Simulation summary

rev-vdW-DF2 predicts that one N dopant at a first-layer Rh lattice site of the Rh(100) slab (N moves off-site on relaxation) (remark: this method missed its lab check on pure metals) has a substitution energy of N for Rh (N referenced to gas-phase NH3 minus 3/2 H2, Rh to solid Rh) of 0.93 eV and an energy of the impurity at this site relative to the same kind of site 3.7 Å deep (negative means more stable here) of -2.66 eV.